First-principles data

Calculations on an O atom (neighbours Ga at 1.86 Å (which has 4 O), Ga at 1.91 Å (3 O), Ga at 1.92 Å (4 O); 3.04 Å from the defect) at an O vacancy (charge +1; the missing O was bonded to 1 Ga and 3 Zn; nearest metals Ga at 1.8 Å, Zn at 2.1 Å, Zn at 2.7 Å, Ga at 2.8 Å and Zn at 3.1 Å) in amorphous Ga-Zn oxide (Ga:Zn = 1:1) with HSE06 on r²SCAN geometries (remark: a learned potential made the glass; this form is never the stable one in HSE06) yield a s-orbital spin population in the atom's PAW sphere of 0.008 electrons and a p-electron spin moment of the atom within its PAW sphere of 0.037 electrons.
Calculations on an In atom (neighbours O at 2.08, 2.09, 2.11 and 2.12 Å; H at 2.00 Å; nearest metal Zn at 3.13 Å; 2.0 Å from the defect) at an O vacancy holding two H (charge +1; as two H on metals; the missing O was bonded to 2 In and 1 Ga; nearest metals Ga at 1.7 Å, In at 2.0 Å, In at 2.4 Å, Ga at 3.3 Å and Zn at 3.9 Å) in low-density non-crystalline InGaZnO<sub>4</sub> (mass density 4.75 g/cm³) with HSE06 on r²SCAN geometries (remark: a learned potential made the glass; the structure isn't a minimum in HSE06; this form is never the stable one in HSE06) yield a s-orbital spin population in the atom's PAW sphere of -0.002 electrons, a p-electron spin moment of the atom within its PAW sphere of -0.002 electrons and a l = 2 spin population in the atom's PAW augmentation sphere of 0.001 electrons.
With LAK on r²SCAN geometries, we obtain for an In atom (neighbours O at 2.07, 2.15, 2.19, 2.19, 2.20 and 2.48 Å; nearest metal Zn at 2.91 Å; 5.59 Å from the defect) at an O vacancy holding one H (charge 0; as H on metal; the missing O was bonded to 2 In and 2 Zn; nearest metals In at 2.0 Å, Zn at 2.0 Å, In at 2.2 Å, Zn at 2.7 Å and Ga at 3.6 Å) in amorphous In-Ga-Zn-O (In:Ga:Zn = 5:1:6) (remark: a learned potential made the glass; this form is never the stable one in HSE06) a s-orbital spin population in the atom's PAW sphere of 0.001 electrons, a p-electron spin moment of the atom within its PAW sphere of 0.002 electrons and a l = 2 spin population in the atom's PAW augmentation sphere of 0.001 electrons.
Calculations on an In atom (neighbours O at 2.13, 2.15, 2.16, 2.16, 2.17 and 2.60 Å; nearest metal Ga at 2.97 Å; 4.24 Å from the defect) at an O vacancy (charge +1; the missing O was bonded to 2 In and 1 Ga; nearest metals Ga at 1.8 Å, In at 2.1 Å, In at 2.7 Å, In at 2.9 Å and In at 3.7 Å) in amorphous In-Ga oxide (In:Ga = 3:1) with HSE06 on r²SCAN geometries (remark: a learned potential made the glass; this form is never the stable one in HSE06) yield a s-orbital spin population in the atom's PAW sphere of 0.002 electrons, a p-electron spin moment of the atom within its PAW sphere of 0.000 electrons and a l = 2 spin population in the atom's PAW augmentation sphere of 0.001 electrons.
With LAK on r²SCAN geometries, we obtain for an In atom (neighbours O at 2.05, 2.07, 2.10, 2.13 and 2.32 Å; nearest metal In at 3.20 Å; 4.96 Å from the defect) at an O vacancy holding one H (charge 0; as H on metal; the missing O was bonded to 2 Ga and 1 Zn; nearest metals Ga at 1.7 Å, Ga at 1.8 Å, Zn at 2.0 Å, Ga at 3.5 Å and Zn at 3.6 Å) in amorphous In-Ga-Zn-O (In:Ga:Zn = 1:3:2) (remark: a learned potential made the glass; this form is never the stable one in HSE06) a s-orbital spin population in the atom's PAW sphere of 0.002 electrons, a p-electron spin moment of the atom within its PAW sphere of 0.003 electrons and a l = 2 spin population in the atom's PAW augmentation sphere of 0.001 electrons.
Calculations on an O atom (neighbours Ga at 1.86 Å (which has 3 O), Ga at 1.88 Å (4 O), In at 2.13 Å (5 O), In at 2.49 Å (5 O); 3.24 Å from the defect) at an O vacancy holding one H (charge 0; as H on metal; the missing O was bonded to 1 In and 3 Zn; nearest metals Zn at 1.9 Å, Zn at 2.2 Å, In at 2.2 Å, Zn at 2.4 Å and Zn at 3.2 Å) in amorphous In-Ga-Zn-O (In:Ga:Zn = 2:1:3) with LAK on r²SCAN geometries (remark: a learned potential made the glass; it may ionize in a larger cell; this form is never the stable one in HSE06) yield a s-orbital spin population in the atom's PAW sphere of 0.008 electrons and a p-electron spin moment of the atom within its PAW sphere of 0.046 electrons.
Calculations on an O atom (neighbours Ga at 1.87 Å (which has 3 O), Zn at 2.02 Å (4 O), Zn at 2.03 Å (4 O), In at 2.16 Å (5 O); 2.84 Å from the defect) at an O vacancy holding one H (charge 0; as H on metal; the missing O was bonded to 1 Ga and 2 Zn; nearest metals Ga at 1.8 Å, Zn at 1.9 Å, Zn at 2.1 Å, Zn at 3.2 Å and Zn at 3.2 Å) in amorphous In-Ga-Zn-O (In:Ga:Zn = 1:1:4) with HSE06 on r²SCAN geometries (remark: a learned potential made the glass; this form is never the stable one in HSE06) yield a s-orbital spin population in the atom's PAW sphere of 0.005 electrons and a p-electron spin moment of the atom within its PAW sphere of 0.039 electrons.
With r2SCAN meta-GGA, we obtain for a Zn atom (neighbours O at 1.93, 1.97, 2.00 and 2.13 Å; nearest metal Zn at 3.00 Å; 4.0 Å from the defect) at interstitial H (charge 0; as H on metal; nearest metals Zn at 1.7 Å, In at 2.1 Å, In at 3.0 Å, In at 3.1 Å and In at 3.2 Å) in amorphous In-Zn oxide (In:Zn = 5:1) (remark: a learned potential made the glass; the structure isn't a minimum in HSE06; this form is never the stable one in HSE06) a s-orbital spin population in the atom's PAW sphere of -0.002 electrons, a p-electron spin moment of the atom within its PAW sphere of 0.004 electrons and a l = 2 spin population in the atom's PAW augmentation sphere of 0.018 electrons.